DFT results

## orthorhombic NiGe, uniaxial strain ∥ [001]: +2%
DFT (r2SCAN) results
remark: without LO-TO splitting
highest Γ-point phonon frequency: 277 cm⁻¹

## K2HfNbO6 (No. 225)
PET-OMAD-S (machine-learned potential) results
remark: without LO-TO splitting
highest Γ-point phonon frequency: 837 cm⁻¹

## Fe<sub>3</sub>GaAl<sub>2</sub> (P4/mmm, tetragonal)
PET-OMat-S (machine-learned potential) results
remark: without LO-TO splitting
highest Γ-point phonon frequency: 329 cm⁻¹

## ordered Mg<sub>0.5</sub>Hg<sub>0.5</sub>O (R-3m, rhombohedral)
DFT (r2SCAN) results
remark: without LO-TO splitting
highest Γ-point phonon frequency: 679 cm⁻¹